HSE06 run on missing O atom near the SiO2-on-4H-SiC interface on the polar faces (model 3), 0.8 Å into a-SiO2 from interface 1, SiO2/4H-SiC(0001) (Si face), 2 Si neighbors (remark: one site in one model; one charge is only metastable; the carrier is trapped on other atoms nearby; this method missed its lab check) finished: fixed-geometry -1 → 0 level above the valence-band edge of 4H-SiC = 2.91 eV, Franck-Condon shift in the final state of the -1 → 0 charge transition = 0.61 eV, offset ΔQ of the potential energy minima in the configuration coordinate diagram, 0/-1 = 1.6 amu^½ Å